First-principles data

Compound & Symmetry & System & Method & Remark & Result \\
\hline
InGa3O6 & Cm & - & r²SCAN & - & average volume per atom 11.4 Å^3/atom \\
PtK$_{4}$O$_{5}$ & C2, monoclinic & - & r²SCAN & - & highest magnetic moment on any atom 0.58 μ_B; magnetization 0.00 T; min(E$_{non}$-FM) − E$_{FM}$ -2 meV per magnetic atom \\
In2AlP3 & I-4m2 & - & r²SCAN & - & formation energy from the elements -0.48 eV/atom \\
LiMg3AlTeSe4 & R-3m & - & r2SCAN+rVV10 & - & B$_{0}$ 43 GPa \\
(001)-oriented Ta$_{4}$ThBaSi$_{4}$C$_{2}$ surface & P4/mmm, tetragonal & - & r²SCAN & - & WF 1.49 eV \\
SnBa$_{2}$O$_{3}$ & P2$_{1}$/c, monoclinic & - & HSE & - & computed E$_{gap}$ 3.10 eV \\
Hg$_{2}$Rh$_{3}$Sc$_{2}$ & I4/mmm, tetragonal & - & r²SCAN & - & D$_{calc}$ 10.75 g/cc; E$_{coh}$ per atom 4.21 eV/atom; N(E$_{F}$) 0.325 per eV per atom \\
GaCsSe$_{2}$ & C2/c, monoclinic & carriers: holes & PBEsol, with HSE06's band energies & - & μ$_{h}$ (best axis, full matrix elements) 2 cm²/Vs; p-type weighted mobility μ$_{p}$(m$_{d}$*/m$_{0}$)^(3/2) 12 cm²/Vs; momentum scattering time of holes 2 fs; thermopower magnitude at a hole density of 10¹⁸ cm⁻³ from the same model 680 μV/K; hole density-of-states effective mass (HSE06 bands) 4.18 m_e \\
GaZnBa$_{3}$ & Cmcm, orthorhombic & - & r2SCAN+rVV10 & - & shear modulus 12 GPa; Young's modulus of elasticity 29 GPa \\
InCdAsTe & Pmn2$_{1}$, orthorhombic & - & r2SCAN+rVV10 & - & shear modulus 20 GPa; Young's modulus of elasticity 52 GPa \\
MgBeSi2As4 & I-4 & - & r²SCAN & - & average volume per atom 21.1 Å^3/atom \\
ScBiBa$_{2}$O$_{6}$ & Fm-3m, cubic & - & HSE & - & computed direct band gap 3.59 eV; computed band-gap energy (incl. SOC) 3.59 eV \\
anti-Ruddlesden–Popper Ca$_{4}$As$_{2}$O & I4/mmm, tetragonal & - & HSE & - & computed E$_{gap}$ 1.93 eV \\
GaZr$_{3}$C$_{2}$ & P6$_{3}$/mmc, hexagonal & - & r²SCAN & - & D$_{calc}$ 6.46 g/cc; formation energy with respect to competing phases 0 meV per atom; E$_{coh}$ per atom 6.77 eV/atom; N(E$_{F}$) 0.24 per eV per atom \\
Al$_{5}$Tl$_{3}$O$_{12}$ & Ia-3d, cubic & - & r²SCAN & with spin-orbit coupling & formation energy with respect to competing phases 42 meV per atom \\
Ga$_{2}$Zn$_{2}$CuLiSi$_{6}$S$_{6}$ & C2/m, monoclinic & - & r2SCAN+rVV10 & - & B$_{0}$ 74 GPa \\
(112)-oriented V$_{2}$TiZnO$_{8}$ surface & C2/m, monoclinic & - & r²SCAN & - & E$_{surf}$ 0.52 J m-2 \\
Sn$_{2}$LiCs & P-1, triclinic & - & r2SCAN+rVV10 & - & shear modulus 8 GPa; Young's modulus of elasticity 20 GPa \\
KRbSe$_{2}$ & P-62m, hexagonal & - & G0W0 from r2SCAN & - & computed fundamental band gap from G₀W₀ 3.20 eV \\
P28S5 & Pc & - & r2SCAN+rVV10 & - & average volume per atom 21.6 Å^3/atom \\
Mg$_{3}$CuYS$_{5}$ & P3m1, trigonal & - & HSE & - & computed direct band gap 2.12 eV \\
SnSiSeS & P2$_{1}$/m, monoclinic & - & HSE & - & computed E$_{gap}$ 0.89 eV \\
Mg5RuTe36O78 & P3 & - & HSE & - & computed band-gap energy (incl. SOC) 1.97 eV \\
Ir$_{7}$Os$_{2}$B & P-6m2, hexagonal & - & r²SCAN & - & formation energy from the elements -0.01 eV/atom \\
InCu$_{2}$Ta$_{2}$ & P4/nmm, tetragonal & - & r²SCAN & - & D$_{calc}$ 12.28 g/cc; formation energy with respect to competing phases 155 meV per atom; E$_{coh}$ per atom 5.09 eV/atom; N(E$_{F}$) 0.63 per eV per atom \\
Ni3PdB2 & Fmm2 & (010) surface, no spin & r²SCAN & - & WF 4.44 eV \\
Zr$_{4}$Mg$_{3}$N$_{7}$ & C2/m, monoclinic & - & r²SCAN & - & H adsorption energy (r2SCAN) -0.07 eV \\
HfPdBa$_{2}$O$_{6}$ & Fm-3m, cubic & - & r2SCAN+rVV10 & - & net spin moment 0.00 μB/atom \\
Ga$_{2}$BeSiN$_{4}$ & I-4, tetragonal & - & GGA-PBEsol & - & D$_{calc}$ 4.96 g/cc; formation energy with respect to competing phases 24 meV per atom \\
Ca$_{2}$CuO$_{3}$ (dicalcium cuprate) & Immm, orthorhombic & (110) face & r²SCAN & - & E$_{surf}$ 1.03 J m-2 \\
(101)-oriented NbCuLa$_{2}$O$_{6}$ surface & P2$_{1}$/c, monoclinic & - & r²SCAN & - & E$_{surf}$ 0.78 J m-2 \\
(001)-oriented OsRu$_{2}$W surface & Cmcm, orthorhombic & - & RPBE & - & energy of oxygen adsorption with the revised Perdew–Burke–Ernzerhof (RPBE) functional -0.84 eV; energy of nitrogen adsorption with the revised Perdew–Burke–Ernzerhof (RPBE) functional -1.22 eV; nitrogen adsorption energy minus oxygen adsorption energy calculated with the RPBE functional -0.38 eV \\